Calculated properties

According to r2SCAN+rVV10, Tl2GeSiTe4 (I-42m, #121) has a cell volume per atom of 31 Å³/atom. At the r2SCAN+U level, the (01-1) surface of LiCrF6 (R-3) shows a specific surface energy of 0.1 J/m2. At the r2SCAN, against HSE06's band edges level, H at an interstitial site in Ga3BAs4 (I-42m, #121) shows a donor transition level below the conduction band minimum of 1.15 eV, an acceptor level above the VBM of 0.44 eV, a deepest defect transition level, from the nearer of the VBM and CBM of 0.44 eV and a ΔE_form(H_i, q = +1) at the VBM of 1.56 eV. According to r²SCAN, the (20-1) surface of KIn3Cr2V2Cl12 (C2) has a specific surface energy of 0.3 J/m2. According to r2SCAN+rVV10, the Cs5RbPtTe2(101) surface (Pm, #6) has a specific surface energy of 0.3 J/m2. At the r²SCAN level, the (101) surface of Ta3Mo8N18 (Amm2) shows a specific surface energy of 2.3 J/m2. At the r²SCAN level, CaSc8SiS10 (P1, #1) shows a cell volume per atom of 20 Å³/atom. According to r²SCAN, the Sr3ZnTe4(101) surface (P-42_1c, #114) has a specific surface energy of 0.4 J/m2. At the r²SCAN level, the Mn4ZnC2(100) surface (Pnma, #62) shows a workfunction of 4.6 eV. At the r²SCAN level, KSc2Ta3N6 (P-6m2) (remark: the magnetic order is undecided) shows a magnetic moment of 0.1 Bohr magnetons per atom. At the r²SCAN level, the (11-23) surface of Sc2Ti3B2C4 (P63/mmc) shows a specific surface energy of 2.9 J/m2. According to r2SCAN+D4, TaMoTe4 (Pmn2_1, #31) has a magnetic moment of 0.0 Bohr magnetons per atom.